First-principles data

| compound | symmetry | system | theory | remark | result |
|---|---|---|---|---|---|
| monoclinic CsTl3Sn4S6 | P2_1, no. 4 | (10-1) surface | r²SCAN | perhaps lowered by a distortion | specific surface energy 0.22 J/m^2 |
| monoclinic LiCo3Ni4Si14 | C2/m, no. 12 | - | r²SCAN | - | density 4.97 g/cm^3; decomposition energy (negative if stable) 34 meV/atom; cohesive energy 4.92 eV/atom; DOS(EF) 0.12 per eV per atom |
| orthorhombic PbSnS2 | Pmc2_1, no. 26 | - | HSE | - | computed smallest direct band-gap energy Eg,dir 1.58 eV |
| tetragonal NiCu3Be4 | I4/mmm, no. 139 | - | r2SCAN, from the optical spectrum | - | Drude plasma frequency 8.54 eV |
| monoclinic Li3NiIr5Zn | Cm, no. 8 | (100) surface, non-spin-polarized | GGA-PBEsol | - | specific surface energy 2.00 J/m^2 |
| trigonal Mg3Ta6O11 | P-3m1, no. 164 | temperature: 300 | r²SCAN | - | r2SCAN-BTE phonon thermal conductivity at 300 K, maximised over all directions 18.60 W/m-K; isotopically pure average lattice thermal conductivity at 300 K (r2SCAN, BTE) 17.13 W/m-K; 4-phonon to total scattering rate ratio for heat-carrying modes (phonon BTE, r2SCAN, 300 K) 1.5 %; thermal-conductivity-weighted median phonon mean free path at 300 K from r2SCAN BTE calculations 137.4 nm; r2SCAN phonon thermal conductivity in the a direction at 300 K from Boltzmann transport theory 18.60 W/m-K; κL along b at 300 K (r2SCAN, phonon BTE) 18.60 W/m-K |
| rhombohedral WSi12As6 | R-3, no. 148 | - | r²SCAN | - | bulk modulus B0 63 GPa |
| tetragonal Cs2Tl2PdSn2Te9 | P4_2/mcm, no. 132 | - | HSE | - | computed energy band gap 1.22 eV |